marcasite chromium diantimonide (010) surface, thickness t = 16.9 Å | LDA (remark: doubtful: it includes the strain energy of another functional's geometry) | surface energy 1.22 J/m²
TiSn$_{2}$Si$_{3}$O$_{12}$ (P2) | r2SCAN+rVV10 | electron effective mass 0.78 electron masses
Rh$_{3}$Co$_{2}$Ni (R32) | rSCAN | magnetic moment 1.20 μB per atom
monoclinic AlNbO4 (C2/m) | RPBE (remark: doubtful: it includes the strain energy of another functional's geometry) | formation energy -2.58 eV per atom
InGaSe2 (Cm), sheet, 3 layers | LDA | theoretical band gap 1.00 eV
NaLaCd$_{4}$P$_{4}$ (P2/m) | LDA (remark: doubtful) | electron effective mass 0.20 electron masses
BeZrB (P-6m2), Ti on the Zr site (Ti$_\text{Zr}$), 1 out of 8 | r2SCAN+rVV10 | density of states within about 0.4 eV of the Fermi level 0.388 states/eV per atom
Hg2SSe (P3m1), (11-20) surface, 4.3 Å film | PBE (remark: doubtful: it includes the strain energy of another functional's geometry) | surface energy 0.07 J/m²
TiSi2O6 (C222) | PBEsol | theoretical band gap 4.20 eV
CoPtCu (P3m1) | r2SCAN | density of states within about 0.4 eV of the Fermi level 0.779 states/eV per atom | spin polarisation near the Fermi level -60.18 % | largest spin moment on one atom 2.043 μB
ZrSSe (P3m1), nanosheet, 1 monolayer | PBE+D3(BJ) | electron effective mass 0.41 electron masses
Pd$_{5}$Pt$_{3}$ (I4/mmm) | PET-OMat-S (machine-learned potential) | formation energy -0.04 eV per atom
reidite (zirconium silicate) (I4$_{1}$/a), (101) face, thickness t = 12.9 Å | HSE06@PBE | theoretical band gap 5.64 eV; vs observed: bulk ZrSiO4 (amorphous): band gap = 6.0 eV
ordered Mg$_{0.75}$Zn$_{0.25}$O (Cmmm) | r2SCAN+rVV10 (remark: doubtful: it includes the strain energy of another functional's geometry) | formation energy -2.72 eV per atom
SnGe$_{2}$ (P3m1), neutral Ge-on-Sn antisite (Ge$_\text{Sn}$) (site 2 of 2), Sn-rich case, periodic cell with 24 atoms | PBE+D3 (remark: doubtful: it includes the strain energy of another functional's geometry) | formation energy -0.29 eV
Mo$_{3}$TlSe$_{3}$ (P6$_{3}$/m), In on the Tl site (In$_\text{Tl}$), 1 out of 4 | PET-OMAD-S (machine-learned potential) | substitution energy 0.33 eV
KNaGa$_{3}$ (I4/mmm) | PBE | theoretical band gap 0.00 eV
rhombohedral nickel selenide | PBE | density of states within about 0.2 eV of the Fermi level 0.518 states/eV per atom
ordered In$_{0.5}$Ga$_{0.5}$Se$_{0.5}$Te$_{0.5}$ (P3m1), nanosheet, 3-layer stack | LDA | ionization energy 5.09 eV
LaCoSi (100) surface (P4/nmm), thickness t = 6.1 Å | PBE | surface energy 1.18 J/m²
Ti$_{3}$S$_{5}$Se, neutral vacancy on the Ti sublattice (V$_\text{Ti}$) (next to 5 S and 1 Se) in a sheet, 27-atom supercell | r2SCAN (remark: doubtful: the average over energy may be far from the value at the Fermi level itself, and can even change the other way) | density of states within about 0.4 eV of the Fermi level 0.023 states/eV per atom
4H-silicon carbide (10-10) surface, slab thickness 10.7 Å, H-passivated | LDA | electron affinity 2.64 eV
NbW$_{2}$MoS$_{8}$ (P-6m2), neutral S-on-W antisite (S$_\text{W}$), pure-element reservoirs, 36-atom supercell | r2SCAN+SOC (remark: doubtful: it includes the strain energy of another functional's geometry) | formation energy 6.52 eV
Bi$_{5}$SbTe$_{9}$ (Cm), neutral Bi-on-Te antisite (Bi$_\text{Te}$) (site 3 of 6), 30-atom supercell | PBE+D3 (remark: doubtful) | net spin moment of the cell 0.000 μB | largest spin moment on one atom 0.000 μB
NaSnBi$_{2}$ (P4/mmm) | LDA | density of states within about 0.4 eV of the Fermi level 0.495 states/eV per atom
α-quartz silica (P3$_{2}$21) | WC | formation energy -2.73 eV per atom; vs observed: formation enthalpy = -910.7 kJ/mol (low quartz (α), 298 K)
TaWTe$_{4}$ (P-6m2), neutral vacancy on the Te sublattice (V$_\text{Te}$) (next to 3 W), 24-atom supercell | r2SCAN+rVV10 (remark: doubtful) | density of states within about 0.4 eV of the Fermi level 0.469 states/eV per atom
Pb$_{3}$SnSeTe$_{3}$ (P4/mmm) | PBE (remark: doubtful) | elastic constant C44 15.03 GPa | Poisson's ratio (Hill average) 0.240 | longitudinal speed of sound in a polycrystal 3.158 km/s | transverse speed of sound in a polycrystal 1.846 km/s | elastic Debye temperature 189.0 K
WGeSi (Cmmm) | PBE | formation energy -0.10 eV per atom
geversite (platinum diantimonide), (001) face, thickness t = 13.1 Å | PBE (remark: doubtful: the gap is so narrow that the bands may be crossed or inverted) | theoretical band gap 0.06 eV; vs observed: bulk PtSb2 (Pa-3): band gap = 0.1 eV (indirect, approximate, optical absorption)
praseodymium (0001) surface (P6$_{3}$/mmc), thickness t = 8.3 Å | r2SCAN+rVV10 | magnetic moment 3.45 μB per atom
Zr$_{2}$Au (I4/mmm) | LDA (remark: doubtful: it includes the strain energy of another functional's geometry) | formation energy -0.41 eV per atom